First-principles data

tetragonal TaZrInGa (No. 99) was studied in PET-OMAD-S (machine-learned potential), where its shear modulus (Hill average) equals 36.39 GPa, its Young's modulus (Hill average) equals 99.56 GPa, its elastic constant C11 equals 213.4 GPa, its elastic constant C12 equals 68.18 GPa, its elastic constant C13 equals 96.73 GPa and its elastic constant C33 equals 179.6 GPa. HfZrCu2SnSiP2 (P-4m2) (2 + 2 superlattice) was studied in PET-MAD-S 1.6 (machine-learned potential), where its shear modulus (Hill average) equals 73.48 GPa, its Young's modulus (Hill average) equals 185.0 GPa, its elastic constant C11 equals 235.4 GPa, its elastic constant C12 equals 94.04 GPa, its elastic constant C13 equals 77.30 GPa and its elastic constant C33 equals 191.1 GPa. Within MACE-MPA-0 (machine-learned potential), BaSrMg2Co2Ga4 (P4/mmm) (1 + 1 superlattice) is found to have a shear modulus (Hill average) of 35.25 GPa, a Young's modulus (Hill average) of 87.50 GPa, an elastic constant C11 of 155.4 GPa, an elastic constant C12 of 11.83 GPa, an elastic constant C13 of 11.56 GPa and an elastic constant C33 of 128.3 GPa. Within PET-OMat-S (machine-learned potential), orthorhombic FeNiZn₄CdAg (No. 47) ((1,1) superlattice) is found to have a shear modulus (Hill average) of 34.63 GPa, a Young's modulus (Hill average) of 92.94 GPa, a highest zone-centre vibration of the computed cell of 205.3 cm⁻¹, a Poisson's ratio (Hill average) of 0.342, a longitudinal speed of sound in a polycrystal of 4.137 km/s and a transverse speed of sound in a polycrystal of 2.027 km/s. Within PET-OMat-S (machine-learned potential), tetragonal Pt₃Rh₃Mg₄In₂ (No. 123) ((1,1) superlattice) is found to have a shear modulus (Hill average) of 52.35 GPa, a Young's modulus (Hill average) of 137.7 GPa, an elastic constant C11 of 203.4 GPa, an elastic constant C12 of 62.93 GPa, an elastic constant C13 of 109.8 GPa and an elastic constant C33 of 148.4 GPa. Within MACE-MPA-0 (machine-learned potential), tetragonal MgAlY₆C₂ (No. 123) ((1,1) superlattice) is found to have a shear modulus (Hill average) of 48.53 GPa, a Young's modulus (Hill average) of 118.6 GPa, a Poisson's ratio (Hill average) of 0.222, a longitudinal speed of sound in a polycrystal of 5.649 km/s, a transverse speed of sound in a polycrystal of 3.376 km/s and an elastic Debye temperature of 387.0 K. Co4LiGaGe2 (P4/mmm) (1 + 1 superlattice) was studied in PET-OMat-S (machine-learned potential), where its shear modulus (Hill average) equals 67.45 GPa, its Young's modulus (Hill average) equals 177.3 GPa, its Poisson's ratio (Hill average) equals 0.314, its longitudinal speed of sound in a polycrystal equals 5.500 km/s, its transverse speed of sound in a polycrystal equals 2.864 km/s and its elastic Debye temperature equals 422.1 K. Within SevenNet-0+D3(BJ) (machine-learned potential), YLuTa2S8 (P2/m) (1 + 1 superlattice) is found to have a shear modulus (Hill average) of 19.31 GPa, a Young's modulus (Hill average) of 48.77 GPa and a Poisson's ratio (Hill average) of 0.263.